Computed values

The (10-10) facet of Hf6Sb2As (P-62m) (film 19.4 angstroms in thickness) was studied in PET-OMat-S (machine-learned potential), where its surface energy equals 1.3 J/m2.
Within rVV10, InGa5S6 (P3m1) is found to have a theoretical widest gap near the Fermi level of 0.772 eV and a theoretical gap between filled and empty levels of 0.772 eV.
Na2Pb2S3 (C2/m) was studied in r²SCAN, where its energy of formation equals -0.9 eV/atom.
Within EAM (force field), the (11-20) facet of CoNi4Cu3 (P3m1) (film 4.9 angstroms in thickness) is found to have a surface energy of 1.9 J/m2.
SnMoS3Se (C2/m) was studied in r2SCAN+rVV10, where its lattice constant a equals 24.82 Å, its lattice constant b equals 3.404 Å, its lattice constant c equals 6.257 Å, its density equals 5.042 g/cm³, its mean distance to the nearest neighbour equals 2.465 Å and its β of the conventional cell equals 103.7 °.
Within DSH, Cd5Zn5S8Se2 (Cm) is found to have a theoretical widest gap near the Fermi level of 2.559 eV and a theoretical gap between filled and empty levels of 2.559 eV.
Within HSE12s, a (110)-oriented slab of ZrTaRu (approx. thickness 11 Å, Fe instead of the outermost Ru) is found to have a theoretical band gap of 0.0 eV.
Within HSE06, ordered Sn0.25Si0.25Ge0.5 (P3m1) is found to have a theoretical gap between filled and empty levels of 0.087 eV.
Within PBEsol, the neutral nickel vacancy (site 1 of 3) in La2Ni4AgP3 (P-4m2) (30-atom simulation cell, with respect to the elemental phases) is found to have a defect formation energy of 0.9 eV.
In2BiSbO4 (P2/m) was studied in r²SCAN, where its volume equals 16 Å³/atom.
Se substituting for P (site 5 of 5) in Ba2P7I (P21/m) (1 in 28) was studied in PBEsol, where its net spin moment of the cell equals 1 μB and its largest spin moment on one atom equals 0.147 μB.
Within HSE06, Cs2KRbTe6 (Cm) is found to have a volume of 44 Å³/atom.
Within PBEsol, a titanium substitutional on germanium in GeCu2O4 (C2/c) (substitution level 1/4) is found to have a net spin moment of the cell of 0.000 μB and a largest spin moment on one atom of 0.570 μB.
Within PBEsol, spinel copper thiochromite is found to have a density of states within about 0.4 eV of the Fermi level of 0.427 states/eV per atom, a spin polarisation near the Fermi level of 80.36 % and a largest spin moment on one atom of 2.628 μB.
The (11-20) facet of LaCoPoO6 (P312) (film 10.4 angstroms in thickness) was studied in HSE06, where its ionization energy equals 6.8 eV.
Within PET-OMat-S (machine-learned potential), a ruthenium substitutional on rhodium in skutterudite rhodium triphosphide (substitution level 1/8) is found to have a substitution energy of 0.4 eV.